First-principles data

Within optB86b-vdW, a thin (001)-oriented layer of TiNa$_{2}$O$_{3}$ (about 8 Å thick, with K for the outermost Na) is found to have an IP of 4.19 eV. Within r2SCAN+rVV10, S substituting for Cl in a sheet of TlOCl (1 in 8) (remark: doubtful) is found to have an IP of 7.50 eV. a (11$\bar{2}$0)-oriented rhombohedral Ga$_{3}$B$_{2}$NP$_{4}$ surface [R3m] (6.9 Å film) was studied in DFT (PBEsol), where its IP equals 5.28 eV. A nanosheet of rhombohedral AlScCl$_{6}$ [R3] (1 layer) was studied in DFT (r2SCAN), where its IP equals 8.39 eV. A sheet of BiSF [P3m1] (3 layers) was studied in HSE12 (remark: doubtful), where its IP equals 7.77 eV. a (010)-oriented wolframite-type NbGaO$_{4}$ surface (16.7 Å film) was studied in hybrid DFT (HSE06), where its IP equals 8.44 eV. a (10$\bar{1}$0)-oriented hexagonal NiScLaP$_{2}$ surface [P6$_{3}$mc] (3.5 Å film) was studied in HISS+SOC (remark: doubtful: this k-mesh is coarse for a metal), where its IP equals 2.85 eV. A neutral bromine vacancy (next to 2 Ge and 1 Pb) in a sheet of PbGe$_{2}$Br$_{6}$ (27-atom cell) was studied in DFT (r2SCAN), where its IP equals 5.01 eV. Within DFT (LDA), a (100)-oriented orthorhombic TaZrN$_{3}$ surface [Pnma] (8.6 Å film) is found to have an IP of 5.60 eV. Within LDA+U, a (110)-oriented orthorhombic CdZn$_{2}$O$_{3}$ surface [Cmc2$_{1}$] (10.1 Å film) is found to have an IP of 6.29 eV. Within DFT (PBEsol), the (100) surface of RbZnInAs2 [C2/m] (13.5 Å film) is found to have an IP of 3.72 eV. Within DFT (PBEsol), the (11-20) surface of Ga5P2Sb3 [R3m] (8.3 Å film) is found to have an IP of 4.79 eV.